r2SCAN meta-GGA gives Cu2FeZn8 in C2/m, no. 12 an unscreened plasma frequency of 4.70 eV, a square root of the mean-square Fermi velocity of 6.73 ×10⁵ m/s, a ρλ of 15.8 ×10⁻¹⁶ Ω m², a lowest Drude plasma frequency of 3.62 eV, a highest plasma frequency ωp in any direction of 5.28 eV and a product of resistivity and electron mean free path along the most favourable axis of 13.3 ×10⁻¹⁶ Ω m².
r2SCAN meta-GGA gives Al4GaY in Immm, no. 71 a V/N of 18.9 Å³/atom.
HSE06 hybrid DFT predicts that Li2Cr3NbO8 in P63mc has a calculated minimum direct band gap of 3.54 eV.
r2SCAN meta-GGA gives AlB4V in P6/mmm, no. 191 an enthalpy of formation of -0.38 eV per atom.